First-principles data

When Ca$_{3}$Pt$_{2}$Au [Cmmm] is calculated with r²SCAN, the volume is 21.7 Å3/atom.